Relaxed structures from a DFT study of a neutral Pb atom on Si's site in clean Si(001)-2×1, strained by +1.5% in its plane

They can include metastable forms and reference structures, such as a clean host or a free molecule. Learned potentials proposed many of the starting structures, and made any amorphous part.

A slab (H32PbSi223), relaxed in r2SCAN+rVV10 with the first 64 atoms held:
256
Lattice="15.6054 0 0 0 15.6054 0 0 0 30" pbc="T T F"
H 1.144 1.951 6
H 2.758 1.951 6
H 5.045 1.951 6
H 6.659 1.951 6
H 8.946 1.951 6
H 10.56 1.951 6
H 12.848 1.951 6
H 14.462 1.951 6
H 1.144 5.852 6
H 2.758 5.852 6
H 5.045 5.852 6
H 6.659 5.852 6
H 8.946 5.852 6
H 10.56 5.852 6
H 12.848 5.852 6
H 14.462 5.852 6
H 1.144 9.753 6
H 2.758 9.753 6
H 5.045 9.753 6
H 6.659 9.753 6
H 8.946 9.753 6
H 10.56 9.753 6
H 12.848 9.753 6
H 14.462 9.753 6
H 1.144 13.655 6
H 2.758 13.655 6
H 5.045 13.655 6
H 6.659 13.655 6
H 8.946 13.655 6
H 10.56 13.655 6
H 12.848 13.655 6
H 14.462 13.655 6
Si 0 1.951 6.955
Si 3.901 1.951 6.955
Si 7.803 1.951 6.955
Si 11.704 1.951 6.955
Si 0 5.852 6.955
Si 3.901 5.852 6.955
Si 7.803 5.852 6.955
Si 11.704 5.852 6.955
Si 0 9.753 6.955
Si 3.901 9.753 6.955
Si 7.803 9.753 6.955
Si 11.704 9.753 6.955
Si 0 13.655 6.955
Si 3.901 13.655 6.955
Si 7.803 13.655 6.955
Si 11.704 13.655 6.955
Si 0 0 8.3
Si 3.901 0 8.3
Si 7.803 0 8.3
Si 11.704 0 8.3
Si 0 3.901 8.3
Si 3.901 3.901 8.3
Si 7.803 3.901 8.3
Si 11.704 3.901 8.3
Si 0 7.803 8.3
Si 3.901 7.803 8.3
Si 7.803 7.803 8.3
Si 11.704 7.803 8.3
Si 0 11.704 8.3
Si 3.901 11.704 8.3
Si 7.803 11.704 8.3
Si 11.704 11.704 8.3
Si 1.951 0 9.642
Si 5.851 0 9.649
Si 9.755 0 9.642
Si 13.655 0 9.649
Si 1.951 3.901 9.643
Si 5.841 3.885 9.635
Si 9.764 3.885 9.627
Si 1.951 7.803 9.644
Si 9.751 7.803 9.643
Si 1.951 11.704 9.643
Si 5.841 11.72 9.635
Si 9.764 11.72 9.627
Si 13.654 3.902 9.651
Si 5.855 7.803 9.65
Si 13.654 7.803 9.652
Si 13.654 11.704 9.651
Si 5.851 1.946 11.002
Si 9.754 1.946 10.988
Si 1.95 1.95 10.985
Si 13.656 1.95 10.999
Si 5.83 5.827 10.971
Si 9.775 5.827 10.956
Si 1.95 5.852 10.987
Si 13.654 5.852 11.002
Si 1.95 9.754 10.987
Si 5.83 9.778 10.97
Si 9.775 9.778 10.956
Si 13.654 9.753 11.002
Si 1.95 13.655 10.985
Si 5.851 13.659 11.002
Si 9.754 13.659 10.988
Si 13.656 13.655 10.999
Si 7.811 5.682 12.226
Si 7.81 9.923 12.226
Si 0.009 1.95 12.339
Si 3.891 1.949 12.339
Si 7.811 1.924 12.343
Si 11.697 1.949 12.339
Si 3.891 5.848 12.344
Si 11.696 5.849 12.345
Si 0.008 5.852 12.342
Si 0.008 9.752 12.342
Si 3.891 9.758 12.344
Si 11.696 9.757 12.345
Si 0.009 13.655 12.339
Si 3.891 13.656 12.339
Si 7.811 13.68 12.343
Si 11.697 13.656 12.339
Si 0.009 0 13.687
Si 3.884 0 13.687
Si 7.811 0 13.695
Si 11.689 0 13.687
Si 0.017 3.9 13.686
Si 3.889 3.898 13.689
Si 7.819 3.853 13.689
Si 11.7 3.898 13.689
Si 0.009 7.802 13.691
Si 3.833 7.803 13.69
Pb 7.815 7.802 13.706
Si 11.735 7.803 13.693
Si 0.017 11.704 13.686
Si 3.889 11.708 13.689
Si 11.7 11.708 13.689
Si 7.82 11.751 13.689
Si 5.843 0 15.01
Si 13.65 0 15.007
Si 5.853 3.902 15.006
Si 13.664 3.9 15.009
Si 13.674 7.803 15.014
Si 5.853 11.704 15.006
Si 13.664 11.705 15.009
Si 1.946 0 15.062
Si 9.753 0 15.064
Si 1.952 3.9 15.064
Si 9.764 3.902 15.062
Si 1.921 7.803 15.069
Si 5.664 7.803 15.138
Si 1.952 11.705 15.064
Si 9.764 11.703 15.062
Si 9.932 7.803 15.198
Si 13.657 1.949 16.343
Si 5.849 1.952 16.344
Si 13.659 5.848 16.347
Si 13.659 9.757 16.347
Si 5.849 13.653 16.344
Si 13.656 13.656 16.343
Si 1.949 1.949 16.422
Si 9.757 1.951 16.422
Si 1.948 5.848 16.426
Si 5.821 5.826 16.384
Si 1.948 9.757 16.426
Si 5.821 9.779 16.384
Si 1.949 13.656 16.422
Si 9.757 13.654 16.422
Si 9.787 5.825 16.465
Si 9.787 9.78 16.465
Si 15.564 1.949 17.73
Si 3.939 1.951 17.731
Si 7.762 1.951 17.725
Si 11.75 1.95 17.732
Si 15.564 5.849 17.734
Si 7.763 5.856 17.73
Si 7.763 9.75 17.73
Si 15.564 9.757 17.734
Si 3.939 13.654 17.731
Si 7.762 13.655 17.725
Si 11.75 13.654 17.731
Si 15.564 13.658 17.73
Si 3.922 5.828 17.762
Si 11.77 5.828 17.762
Si 3.922 9.776 17.762
Si 11.77 9.776 17.762
Si 3.985 0 19.072
Si 7.771 0 19.073
Si 11.793 0 19.073
Si 15.573 0 19.079
Si 3.919 3.885 19.101
Si 7.719 3.901 19.069
Si 11.753 3.884 19.101
Si 15.519 3.897 19.077
Si 3.982 7.802 19.076
Si 7.771 7.803 19.079
Si 11.797 7.802 19.077
Si 15.573 7.803 19.078
Si 3.919 11.72 19.101
Si 7.719 11.705 19.069
Si 11.753 11.72 19.101
Si 15.519 11.709 19.077
Si 1.986 0 20.296
Si 9.79 0 20.288
Si 1.904 3.891 20.311
Si 9.719 3.898 20.292
Si 1.983 7.803 20.296
Si 9.793 7.802 20.29
Si 1.904 11.715 20.311
Si 9.719 11.707 20.292
Si 5.882 0 20.539
Si 13.687 0 20.547
Si 5.824 3.898 20.543
Si 5.88 7.803 20.541
Si 13.689 7.803 20.548
Si 5.824 11.707 20.543
Si 13.636 3.89 20.56
Si 13.636 11.714 20.56
Si 1.946 1.943 21.622
Si 9.753 1.948 21.607
Si 1.948 5.851 21.611
Si 9.755 5.851 21.604
Si 1.948 9.754 21.611
Si 9.756 9.754 21.604
Si 1.946 13.663 21.622
Si 9.754 13.657 21.607
Si 5.854 1.948 21.935
Si 5.852 5.851 21.933
Si 13.659 5.851 21.941
Si 5.852 9.754 21.933
Si 13.659 9.755 21.941
Si 5.854 13.657 21.935
Si 13.661 1.943 21.95
Si 13.661 13.662 21.95
Si 7.926 2.051 23.147
Si 7.926 5.748 23.143
Si 3.78 5.955 23.146
Si 11.582 5.955 23.147
Si 3.779 9.652 23.145
Si 11.582 9.652 23.146
Si 7.927 9.856 23.143
Si 7.926 13.553 23.147
Si 3.782 1.844 23.152
Si 11.58 1.845 23.15
Si 0.124 2.044 23.168
Si 0.125 5.748 23.156
Si 0.125 9.856 23.156
Si 0.124 13.559 23.169
Si 3.783 13.763 23.153
Si 11.581 13.761 23.15
Si 1.013 -0.001 23.901
Si 8.805 -0.001 23.877
Si 2.905 3.899 23.875
Si 10.702 3.901 23.872
Si 1.005 7.802 23.88
Si 8.805 7.802 23.87
Si 2.904 11.708 23.875
Si 10.702 11.706 23.873
Si 3.244 0.001 24.581
Si 11.029 0.001 24.569
Si 0.682 3.9 24.569
Si 8.478 3.901 24.56
Si 3.232 7.803 24.562
Si 11.028 7.803 24.56
Si 0.682 11.703 24.57
Si 8.478 11.703 24.559

A slab (H32PbSi223), relaxed in r2SCAN+rVV10 with the first 64 atoms held:
256
Lattice="15.6054 0 0 0 15.6054 0 0 0 30" pbc="T T F"
H 1.144 1.951 6
H 2.758 1.951 6
H 5.045 1.951 6
H 6.659 1.951 6
H 8.946 1.951 6
H 10.56 1.951 6
H 12.848 1.951 6
H 14.462 1.951 6
H 1.144 5.852 6
H 2.758 5.852 6
H 5.045 5.852 6
H 6.659 5.852 6
H 8.946 5.852 6
H 10.56 5.852 6
H 12.848 5.852 6
H 14.462 5.852 6
H 1.144 9.753 6
H 2.758 9.753 6
H 5.045 9.753 6
H 6.659 9.753 6
H 8.946 9.753 6
H 10.56 9.753 6
H 12.848 9.753 6
H 14.462 9.753 6
H 1.144 13.655 6
H 2.758 13.655 6
H 5.045 13.655 6
H 6.659 13.655 6
H 8.946 13.655 6
H 10.56 13.655 6
H 12.848 13.655 6
H 14.462 13.655 6
Si 0 1.951 6.955
Si 3.901 1.951 6.955
Si 7.803 1.951 6.955
Si 11.704 1.951 6.955
Si 0 5.852 6.955
Si 3.901 5.852 6.955
Si 7.803 5.852 6.955
Si 11.704 5.852 6.955
Si 0 9.753 6.955
Si 3.901 9.753 6.955
Si 7.803 9.753 6.955
Si 11.704 9.753 6.955
Si 0 13.655 6.955
Si 3.901 13.655 6.955
Si 7.803 13.655 6.955
Si 11.704 13.655 6.955
Si 0 0 8.3
Si 3.901 0 8.3
Si 7.803 0 8.3
Si 11.704 0 8.3
Si 0 3.901 8.3
Si 3.901 3.901 8.3
Si 7.803 3.901 8.3
Si 11.704 3.901 8.3
Si 0 7.803 8.3
Si 3.901 7.803 8.3
Si 7.803 7.803 8.3
Si 11.704 7.803 8.3
Si 0 11.704 8.3
Si 3.901 11.704 8.3
Si 7.803 11.704 8.3
Si 11.704 11.704 8.3
Si 1.95 0 9.642
Si 5.851 0 9.649
Si 9.754 0 9.642
Si 13.655 0 9.649
Si 1.951 3.901 9.643
Si 5.841 3.885 9.635
Si 9.764 3.885 9.627
Si 1.951 7.803 9.644
Si 9.75 7.803 9.643
Si 1.951 11.704 9.643
Si 5.841 11.72 9.635
Si 9.764 11.72 9.627
Si 13.654 3.902 9.651
Si 5.854 7.803 9.65
Si 13.654 7.803 9.652
Si 13.654 11.703 9.651
Si 5.851 1.946 11.002
Si 9.754 1.946 10.988
Si 1.95 1.95 10.985
Si 13.655 1.95 10.999
Si 5.83 5.827 10.971
Si 9.775 5.827 10.956
Si 1.95 5.851 10.987
Si 13.654 5.852 11.002
Si 1.95 9.754 10.987
Si 5.83 9.778 10.971
Si 9.775 9.778 10.956
Si 13.654 9.753 11.002
Si 1.95 13.655 10.985
Si 5.851 13.659 11.002
Si 9.754 13.659 10.988
Si 13.655 13.655 10.999
Si 7.811 5.681 12.226
Si 7.811 9.924 12.226
Si 3.891 1.949 12.339
Si 7.811 1.925 12.343
Si 11.697 1.949 12.339
Si 0.009 1.951 12.339
Si 3.891 5.849 12.344
Si 11.695 5.849 12.345
Si 0.008 5.852 12.342
Si 0.008 9.753 12.342
Si 3.891 9.757 12.344
Si 11.695 9.756 12.346
Si 0.009 13.654 12.339
Si 3.891 13.657 12.339
Si 7.811 13.68 12.343
Si 11.697 13.657 12.339
Si 0.016 0 13.686
Si 3.891 0 13.689
Si 7.819 0 13.693
Si 11.697 0 13.689
Si 0.009 3.9 13.688
Si 3.88 3.898 13.687
Si 7.811 3.854 13.691
Si 11.692 3.898 13.687
Si 0.017 7.802 13.689
Si 3.842 7.803 13.692
Pb 7.828 7.802 13.703
Si 11.744 7.803 13.695
Si 0.009 11.704 13.688
Si 3.88 11.708 13.687
Si 11.692 11.708 13.688
Si 7.811 11.751 13.691
Si 5.855 0 15.009
Si 13.662 0 15.007
Si 5.84 3.902 15.007
Si 13.651 3.9 15.009
Si 13.686 7.803 15.014
Si 5.841 11.704 15.006
Si 13.651 11.705 15.009
Si 1.954 0 15.062
Si 9.761 0 15.064
Si 1.944 3.9 15.064
Si 9.756 3.902 15.062
Si 1.929 7.803 15.069
Si 5.679 7.803 15.135
Si 1.944 11.705 15.064
Si 9.756 11.703 15.062
Si 9.942 7.803 15.2
Si 13.656 1.949 16.343
Si 5.849 1.952 16.344
Si 13.658 5.848 16.348
Si 13.658 9.757 16.347
Si 5.849 13.654 16.344
Si 13.656 13.656 16.343
Si 1.949 1.949 16.422
Si 9.757 1.952 16.423
Si 1.948 5.848 16.426
Si 5.821 5.827 16.383
Si 1.948 9.757 16.426
Si 5.821 9.778 16.383
Si 1.949 13.656 16.422
Si 9.757 13.654 16.423
Si 9.787 5.825 16.466
Si 9.787 9.78 16.466
Si 3.939 1.948 17.731
Si 11.75 1.948 17.732
Si 7.761 1.953 17.725
Si 15.564 1.951 17.73
Si 15.564 5.847 17.734
Si 7.762 5.854 17.73
Si 7.762 9.752 17.73
Si 15.564 9.759 17.734
Si 3.939 13.656 17.731
Si 7.762 13.653 17.725
Si 11.75 13.656 17.732
Si 15.564 13.655 17.73
Si 3.922 5.831 17.762
Si 11.77 5.83 17.763
Si 3.922 9.774 17.762
Si 11.77 9.775 17.763
Si 3.931 0 19.079
Si 7.718 0 19.067
Si 11.739 0 19.079
Si 15.519 0 19.073
Si 3.972 3.884 19.094
Si 7.771 3.901 19.076
Si 11.807 3.884 19.096
Si 15.572 3.897 19.083
Si 3.929 7.802 19.083
Si 7.718 7.803 19.074
Si 11.744 7.802 19.084
Si 15.52 7.803 19.072
Si 3.973 11.72 19.094
Si 7.771 11.705 19.076
Si 11.807 11.721 19.096
Si 15.572 11.709 19.083
Si 1.912 0 20.296
Si 9.717 0 20.289
Si 1.977 3.89 20.31
Si 9.791 3.898 20.292
Si 1.911 7.803 20.297
Si 9.72 7.803 20.29
Si 1.977 11.715 20.31
Si 9.792 11.706 20.292
Si 5.823 0 20.539
Si 13.628 0 20.547
Si 5.882 3.898 20.544
Si 5.821 7.802 20.542
Si 13.63 7.802 20.548
Si 5.882 11.708 20.543
Si 13.695 3.891 20.561
Si 13.695 11.715 20.561
Si 1.942 1.943 21.622
Si 9.752 1.949 21.607
Si 1.947 5.851 21.611
Si 9.754 5.851 21.604
Si 1.947 9.755 21.611
Si 9.755 9.754 21.604
Si 1.942 13.663 21.622
Si 9.752 13.657 21.607
Si 5.854 1.948 21.936
Si 5.852 5.851 21.933
Si 13.659 5.851 21.941
Si 5.852 9.754 21.933
Si 13.659 9.754 21.942
Si 5.854 13.657 21.936
Si 13.662 1.943 21.952
Si 13.662 13.663 21.951
Si 7.926 1.844 23.149
Si 11.581 2.052 23.149
Si 3.779 5.749 23.146
Si 11.581 5.75 23.146
Si 7.926 5.954 23.143
Si 7.926 9.65 23.144
Si 3.779 9.858 23.146
Si 11.582 9.857 23.147
Si 3.78 13.556 23.15
Si 11.581 13.555 23.149
Si 7.926 13.76 23.148
Si 0.125 1.837 23.172
Si 3.781 2.051 23.15
Si 0.124 5.954 23.156
Si 0.125 9.65 23.156
Si 0.125 13.767 23.172
Si 2.903 0.001 23.887
Si 10.699 0.001 23.878
Si 1.002 3.897 23.881
Si 8.803 3.9 23.872
Si 2.902 7.804 23.874
Si 10.701 7.804 23.872
Si 1.002 11.707 23.881
Si 8.804 11.704 23.872
Si 0.683 -0.001 24.598
Si 8.475 -0.001 24.567
Si 3.228 3.901 24.56
Si 11.027 3.902 24.559
Si 0.68 7.802 24.569
Si 8.477 7.802 24.558
Si 3.228 11.705 24.56
Si 11.027 11.705 24.56
